DFT results

ordered PtS0.5Se1.5 [P21/m, #11], isolated sheet, number of layers: 2; rMS-RPBEl; electron affinity: 4.36 eV